Simulation summary

Q: What does DFT (PBEsol) give for the point defect Vac_{O}^0 in cubic Ra2VNbO6 in No. 225 (30-atom cell) (remark: not the ground state)?
A: The density of states N(E) averaged over approximately E_F ± 0.4 eV is 0.313 states/eV per atom, the degree of spin polarisation around E_F is 59.63 %, the net μ_spin per cell is 7.756 μB and the maximum local spin moment is 1.752 μB.

Task: estimate the HSE06+D3(BJ) result for the point defect Ta_{W} (site 2 of 2) in monoclinic W2TiMoSe8 in No. 8 (1 in 4).
Answer: density of states N(E) averaged over approximately E_F ± 0.4 eV 0.285 states/eV per atom

Task: estimate the DFT (r2SCAN) result for the point defect V_{Ag}^0 (4-fold site) in triclinic Ag3As2O8 in No. 2 (26-atom cell).
Answer: density of states N(E) averaged over approximately E_F ± 0.4 eV 0.264 states/eV per atom

Task: estimate the MS-B86bl result for the point defect Mn_{Ta} in L12 TaIr3 in No. 221 (1 in 8).
Answer: density of states N(E) averaged over approximately E_F ± 0.4 eV 0.505 states/eV per atom, degree of spin polarisation around E_F 15.00 %, net μ_spin per cell 3.645 μB and maximum local spin moment 3.715 μB

Task: estimate the DFT (PBEsol) result for a neutral Ca vacancy (14-fold site) in Ca5InGa2 in Fmmm (32-atom cell).
Answer: density of states N(E) averaged over approximately E_F ± 0.4 eV 0.855 states/eV per atom

Q: What does hybrid DFT (HSE06) give for the point defect V_{Ca}^0 in cubic CaLaCo4 in No. 216 (24-atom cell) (remark: doubtful: the run may have ended in a false, metastable or unconverged electronic or spin state)?
A: The density of states N(E) averaged over approximately E_F ± 0.4 eV is 0.365 states/eV per atom, the degree of spin polarisation around E_F is -11.75 %, the net μ_spin per cell is 22.74 μB and the maximum local spin moment is 2.121 μB.

Q: What does DFT (r2SCAN) give for the point defect Ge_{Ga} (9-fold site) in cubic Y4PtGa12 in No. 229 (1 in 24) (remark: doubtful)?
A: The density of states N(E) averaged over approximately E_F ± 0.4 eV is 0.273 states/eV per atom.

Q: What does HISS give for tetragonal Ca4SnP in No. 123?
A: The density of states N(E) averaged over approximately E_F ± 0.4 eV is 0.316 states/eV per atom.

Task: estimate the DFT (PBEsol) result for orthorhombic Ta2W3Mo3 in No. 25.
Answer: density of states N(E) averaged over approximately E_F ± 0.4 eV 0.467 states/eV per atom

Task: estimate the HISS result for tetragonal ScRuGa5 in No. 123.
Answer: density of states N(E) averaged over approximately E_F ± 0.4 eV 0.294 states/eV per atom

Q: What does r²SCAN+D3(BJ) give for the point defect As_{Se} (site 1 of 3) in trigonal TaSn2S3Se3 in No. 156 (1 in 12)?
A: The density of states N(E) averaged over approximately E_F ± 0.4 eV is 0.275 states/eV per atom.

Q: What does DFT-LDA give for the point defect V_{Cu}^0 (site 2 of 7) in orthorhombic Cu14ZnGe in No. 38 (48-atom cell)?
A: The density of states N(E) averaged over approximately E_F ± 0.4 eV is 0.308 states/eV per atom.